## amorphous InGaZnO_x (In/Ga/Zn molar ratio 1/3/2), O atom (neighbours Ga at 1.85 Å (which has 4 O), Ga at 1.89 Å (4 O), Ga at 1.98 Å (5 O), In at 2.49 Å (6 O); 2.43 Å from the defect) at an O vacancy (charge +2; the missing O was bonded to 1 In, 2 Ga and 1 Zn; nearest metals In at 2.0 Å, Ga at 2.3 Å, Zn at 2.4 Å, Ga at 2.4 Å and In at 2.7 Å), convolved with a 1 eV broadening function, energies calibrated on the observed peak of ZnO
r²SCAN with a full core hole results
remark: such values missed their lab check; a learned potential made the glass; includes a lasting rearrangement of the glass
O K-edge absorption onset at a cross section of 0.25 Mb: 533.14 eV
O K-edge XAS centroid (528–548 eV): 539.07 eV
O K-edge NEXAFS peak position (1st of 3): 534.9 eV
E<sub>peak</sub> (O K-edge XAS, 2nd of 3 peaks): 537.9 eV
hν at O K-edge XAS peak 3 of 3: 542.5 eV

## amorphous In-Ga-Zn oxide (In:Ga:Zn = 1:4:1), O atom (neighbours Ga at 1.92 Å (which has 6 O), Ga at 2.04 Å (5 O), In at 2.12 Å (6 O), In at 2.28 Å (6 O)), defect-free, quenched sample 8, 1 eV broadening, energy scale calibrated to ZnO's measured peak
LAK with a full core hole on r²SCAN geometries results
remark: such values missed their lab check; a learned potential made the glass
O K-edge absorption onset at a cross section of 0.25 Mb: 532.60 eV
O K-edge XAS centroid (528–548 eV): 538.80 eV
O K-edge NEXAFS peak position (1st of 3): 534.3 eV
E<sub>peak</sub> (O K-edge XAS, 2nd of 3 peaks): 538.5 eV
hν at O K-edge XAS peak 3 of 3: 540.5 eV

## amorphous In-Ga oxide (In:Ga = 2:1), O atom (of those within 4 Å) whose 1s level changes most at an O vacancy (charge 0)
r²SCAN with a full core hole results
remark: such values missed their lab check; a learned potential made the glass; some sites may ionize in a larger cell; some sites aren't minima in HSE06; some sites include a lasting rearrangement of the glass
⟨E<sub>onset</sub>⟩ of O K-edge XAS over the 8 sites bound to 3 In and 1 Ga (σ = 0.25 Mb, 1 eV smearing, energy scale set by the measured ZnO peak): 531.55 eV
site-averaged O K-edge XANES onset energy (3 sites with 4 In nearest neighbors, 0.25 Mb cross-section criterion, 1 eV broadening, energy scale aligned with the measured ZnO peak): 531.19 eV
⟨E<sub>onset</sub>⟩ of O K-edge XAS over the 5 sites bound to 1 In and 2 Ga (σ = 0.25 Mb, 1 eV smearing, energy scale set by the measured ZnO peak): 532.13 eV
centroid of the O K-edge X-ray absorption spectrum between 528 and 548 eV, broadened by 1 eV, aligned to the experimental peak of ZnO and averaged over 29 sites: 538.43 eV
min E<sub>centroid</sub> across 29 sites for O K-edge XAS (528–548 eV, 1 eV broadening, calibrated on the measured ZnO peak): 537.68 eV
spectral centre of mass of the O K-edge absorption (528 to 548 eV, 1 eV smearing, calibrated using the measured peak of ZnO, maximum among 29 sites): 538.86 eV

## amorphous GaZnO_x (Ga/Zn = 1/1), O atom (of a hydroxyl; neighbours Zn at 2.04 Å (which has 4 O), Zn at 2.08 Å (4 O), Zn at 2.15 Å (4 O); H at 0.983 Å; 0.98 Å from the defect) at interstitial H (charge +1; as a hydroxyl; nearest metals Zn at 2.4 Å, Zn at 2.5 Å, Zn at 2.5 Å, Ga at 3.0 Å and Zn at 3.0 Å), convolved with a 1 eV broadening function, energies calibrated on the observed peak of ZnO
r²SCAN with a full core hole results
remark: such values missed their lab check; a learned potential made the glass
O K-edge absorption onset at a cross section of 0.25 Mb: 533.92 eV
O K-edge XAS centroid (528–548 eV): 539.08 eV
O K-edge NEXAFS peak position (1st of 2): 537.1 eV
E<sub>peak</sub> (O K-edge XAS, 2nd of 2 peaks): 540.8 eV